With DFT (r2SCAN), we obtain for AuGaS2 (space group Cc) a computed smallest direct gap of 2.088 eV.